{"compound": "tetragonal Ba3Sr3Pb2SO", "space_group": "I-42m", "method": "SevenNet-0 (machine-learned potential)", "mean atomic volume [Å³ per atom]": 34.5}
{"compound": "monoclinic WMoTe4", "space_group": "C2/m", "system": "isolated sheet, 3 ML", "method": "GLLB-SC", "remark": "doubtful", "harmonic average of the effective mass of holes over crystal directions [m₀]": 0.543}
{"compound": "LuLaTe6", "system": "Se incorporated on the Te sublattice (next to 1 La and 4 Lu) in a sheet, 4.17% Se-doped, at an in-plane biaxial strain of +2.4%", "method": "PBEsol", "work function [eV]": 5.09}
{"compound": "metallic silver", "system": "(0001) surface slab, with a thickness of about 7 Å", "method": "r2SCAN+SOC", "calculated band gap Eg [eV]": 0.00}